Simulation summary

MoW3S8, two-dimensional structure by DFT-PBE (remark: doubtful: it includes the strain energy of another functional's geometry) => energy of mixing from MoS2 and WS2 as such sheets -2.366 meV/atom